Computed values

1. a free-standing (-111) film of 6 cation layers cut from monoclinic (P21/c) HfO2, 2×1 cell, bare, doped with 2 Al for Hf and 1 O vacancy per 87 Å² cell, dopants in the middle layers: r2SCAN+rVV10 (remark: not checked against measurements) average bond-vector distortion on doping, cation layer 1 from the surface, two-face average 0.02 Å, average bond-vector distortion on doping, cation layer 2 from the surface, two-face average 0.05 Å, average bond-vector distortion on doping, cation layer 3 from the surface, two-face average 0.20 Å
2. a free-standing (100) film of 6 cation layers cut from polar orthorhombic (Pca21) ZrO2, polar axis c, 1×2 cell, bare, doped with 2 Y for Zr and 1 O vacancy per 51 Å² cell, dopants in the outermost cation layer: r2SCAN+rVV10 (remark: not checked against measurements; the doped film is only metastable) mean bond-vector displacement upon doping in cation plane 1 from the face nearest the dopants 0.85 Å, mean bond-vector displacement upon doping in cation plane 2 from the face nearest the dopants 0.38 Å, mean bond-vector displacement upon doping in cation plane 3 from the face nearest the dopants 0.13 Å, mean bond-vector displacement upon doping in cation plane 4 from the face nearest the dopants 0.03 Å, mean bond-vector displacement upon doping in cation plane 5 from the face nearest the dopants 0.01 Å, mean bond-vector displacement upon doping in cation plane 6 from the face nearest the dopants 0.01 Å
3. T-phase (P42/nmc) Hf₀.₅Zr₀.₅O₂ (101) film with 6 layers of metal ions and vacuum on both sides, indexed on a 3.6 × 3.6 × 5.2 Å cell, Hf and Zr in alternate planes, bare, doped with 1 La for Hf and 1 interstitial H per 45 Å² cell, dopants in the second cation layer: r2SCAN+rVV10 (remark: not checked against measurements; the doped film is only metastable) mean bond-vector displacement upon doping in cation plane 1 from the face nearest the dopants 0.58 Å, mean bond-vector displacement upon doping in cation plane 2 from the face nearest the dopants 0.46 Å, mean bond-vector displacement upon doping in cation plane 3 from the face nearest the dopants 0.15 Å, mean bond-vector displacement upon doping in cation plane 4 from the face nearest the dopants 0.04 Å, mean bond-vector displacement upon doping in cation plane 5 from the face nearest the dopants 0.02 Å, mean bond-vector displacement upon doping in cation plane 6 from the face nearest the dopants 0.01 Å
4. slab model of the monoclinic Hf₀.₅Zr₀.₅O₂ (001) surface (P21/c, free-standing, 6 cation layers), Hf and Zr in alternate planes, 2×1 cell, bare, doped with 1 Ti for Hf per 53 Å² cell, dopants in the outermost cation layer at the face with the lower vacuum level before doping: r2SCAN+rVV10 (remark: not checked against measurements; includes a lasting rearrangement of the host) average bond-vector distortion on doping, cation layer 1 counted from the higher-vacuum-level face of the undoped film 0.01 Å, average bond-vector distortion on doping, cation layer 2 counted from the higher-vacuum-level face of the undoped film 0.01 Å, average bond-vector distortion on doping, cation layer 3 counted from the higher-vacuum-level face of the undoped film 0.02 Å, average bond-vector distortion on doping, cation layer 4 counted from the higher-vacuum-level face of the undoped film 0.05 Å, average bond-vector distortion on doping, cation layer 5 counted from the higher-vacuum-level face of the undoped film 0.18 Å, average bond-vector distortion on doping, cation layer 6 counted from the higher-vacuum-level face of the undoped film 0.48 Å
5. T-phase (P42/nmc) HfO₂ (101) film with 6 layers of metal ions and vacuum on both sides, indexed on a 3.6 × 3.6 × 5.2 Å cell, with 2 H2O taken up on each face, doped with 2 La for Hf and 1 O vacancy per 45 Å² cell, dopants in the outermost cation layer at the face with the lower vacuum level before doping: r2SCAN+rVV10 (remark: not checked against measurements; includes the doped film's leaving its phase; includes a lasting rearrangement of the host; sensitive to the arrangement of H) average bond-vector distortion on doping, cation layer 1 counted from the higher-vacuum-level face of the undoped film 0.07 Å, average bond-vector distortion on doping, cation layer 2 counted from the higher-vacuum-level face of the undoped film 0.19 Å, average bond-vector distortion on doping, cation layer 3 counted from the higher-vacuum-level face of the undoped film 0.33 Å, average bond-vector distortion on doping, cation layer 4 counted from the higher-vacuum-level face of the undoped film 0.39 Å, average bond-vector distortion on doping, cation layer 5 counted from the higher-vacuum-level face of the undoped film 0.47 Å, average bond-vector distortion on doping, cation layer 6 counted from the higher-vacuum-level face of the undoped film 0.93 Å
6. slab model of the monoclinic Hf₀.₅Zr₀.₅O₂ (001) surface (P21/c, free-standing, 6 cation layers), 2×1 cell with Hf and Zr in alternating planes, unpassivated surfaces, 2 Lu replacing Hf and 1 O vacancy per 53-Å² cell, dopants centrally placed: r2SCAN+rVV10 (remark: not checked against measurements) average bond-vector distortion on doping, cation layer 1 counted from the higher-vacuum-level face of the undoped film 0.26 Å, average bond-vector distortion on doping, cation layer 2 counted from the higher-vacuum-level face of the undoped film 0.33 Å, average bond-vector distortion on doping, cation layer 3 counted from the higher-vacuum-level face of the undoped film 0.43 Å, average bond-vector distortion on doping, cation layer 4 counted from the higher-vacuum-level face of the undoped film 0.27 Å, average bond-vector distortion on doping, cation layer 5 counted from the higher-vacuum-level face of the undoped film 0.11 Å, average bond-vector distortion on doping, cation layer 6 counted from the higher-vacuum-level face of the undoped film 0.06 Å
7. T-phase (P42/nmc) HfO₂ (101) film with 6 layers of metal ions and vacuum on both sides, indexing cell: 3.6 × 3.6 × 5.2 Å, surfaces: bare, defects per 45 Å² cell: 2 In_Hf and 1 V_O, dopant position: second cation layer: r2SCAN+rVV10 (remark: not checked against measurements; the doped film is only metastable) mean bond-vector displacement upon doping in cation plane 1 from the face nearest the dopants 0.51 Å, mean bond-vector displacement upon doping in cation plane 2 from the face nearest the dopants 0.31 Å, mean bond-vector displacement upon doping in cation plane 3 from the face nearest the dopants 0.11 Å, mean bond-vector displacement upon doping in cation plane 4 from the face nearest the dopants 0.03 Å, mean bond-vector displacement upon doping in cation plane 5 from the face nearest the dopants 0.01 Å, mean bond-vector displacement upon doping in cation plane 6 from the face nearest the dopants 0.02 Å
8. freestanding corundum-type Al₂O₃ (α phase, R-3c) nanosheet with (0001) faces and a thickness of 7 cation layers, Miller indices w.r.t. a = 4.8, b = 4.8, c = 13.0 Å, 2 by 2 supercell, clean, 1 La_Al per 78 Å², dopants in the middle of the film: r2SCAN+rVV10 (remark: not checked against measurements) average bond-vector distortion on doping, cation layer 1 from the surface, two-face average 0.02 Å, average bond-vector distortion on doping, cation layer 2 from the surface, two-face average 0.03 Å, average bond-vector distortion on doping, cation layer 3 from the surface, two-face average 0.08 Å, average bond-vector distortion on doping, cation layer 4 from the surface, two-face average 0.17 Å
9. a free-standing (100) film of 6 cation layers cut from polar orthorhombic (Pca21) Hf0.5Zr0.5O2, polar axis c, Hf and Zr in alternate planes, 1×2 cell, bare, doped with 2 Nd for Hf and 1 O vacancy per 51 Å² cell, dopants in the middle layers: r2SCAN+rVV10 (remark: not checked against measurements; the doped film is only metastable) average bond-vector distortion on doping, cation layer 1 counted from the higher-vacuum-level face of the undoped film 0.21 Å, average bond-vector distortion on doping, cation layer 2 counted from the higher-vacuum-level face of the undoped film 0.54 Å, average bond-vector distortion on doping, cation layer 3 counted from the higher-vacuum-level face of the undoped film 0.54 Å, average bond-vector distortion on doping, cation layer 4 counted from the higher-vacuum-level face of the undoped film 0.15 Å, average bond-vector distortion on doping, cation layer 5 counted from the higher-vacuum-level face of the undoped film 0.05 Å, average bond-vector distortion on doping, cation layer 6 counted from the higher-vacuum-level face of the undoped film 0.03 Å
10. slab model of the monoclinic ZrO₂ (001) surface (P21/c, free-standing, 6 cation layers), dopants in the surface cation layer: 1 Ce for Zr in a bare 2×1 cell of 54 Å²: r2SCAN+rVV10 (remark: not checked against measurements) mean bond-vector displacement upon doping in cation plane 1 from the face nearest the dopants 0.13 Å, mean bond-vector displacement upon doping in cation plane 2 from the face nearest the dopants 0.06 Å, mean bond-vector displacement upon doping in cation plane 3 from the face nearest the dopants 0.02 Å, mean bond-vector displacement upon doping in cation plane 4 from the face nearest the dopants 0.01 Å, mean bond-vector displacement upon doping in cation plane 5 from the face nearest the dopants 0.00 Å, mean bond-vector displacement upon doping in cation plane 6 from the face nearest the dopants 0.00 Å
11. freestanding (001)-oriented antipolar Pbca HfO₂ thin film with a thickness of 6 cation layers, indexed on a 10.0 × 5.2 × 5.0 Å cell, bare, doped with 2 N for O and 1 O vacancy per 52 Å² cell, dopants in the outermost cation layer: r2SCAN+rVV10 (remark: not checked against measurements) mean bond-vector displacement upon doping in cation plane 1 from the face nearest the dopants 0.38 Å, mean bond-vector displacement upon doping in cation plane 2 from the face nearest the dopants 0.11 Å, mean bond-vector displacement upon doping in cation plane 3 from the face nearest the dopants 0.03 Å, mean bond-vector displacement upon doping in cation plane 4 from the face nearest the dopants 0.01 Å, mean bond-vector displacement upon doping in cation plane 5 from the face nearest the dopants 0.00 Å, mean bond-vector displacement upon doping in cation plane 6 from the face nearest the dopants 0.00 Å
12. T-phase (P42/nmc) HfO₂ (101) film with 6 layers of metal ions and vacuum on both sides, indexed with a = 3.6 Å, b = 3.6 Å, c = 5.2 Å, no adsorbates, Nd-doped in the first cation layer, 2 Nd on Hf sites and 1 O vacancy per 45 Å² cell: r2SCAN+rVV10 (remark: not checked against measurements; the doped film is only metastable) mean bond-vector displacement upon doping in cation plane 1 from the face nearest the dopants 0.44 Å, mean bond-vector displacement upon doping in cation plane 2 from the face nearest the dopants 0.43 Å, mean bond-vector displacement upon doping in cation plane 3 from the face nearest the dopants 0.11 Å, mean bond-vector displacement upon doping in cation plane 4 from the face nearest the dopants 0.04 Å, mean bond-vector displacement upon doping in cation plane 5 from the face nearest the dopants 0.01 Å, mean bond-vector displacement upon doping in cation plane 6 from the face nearest the dopants 0.01 Å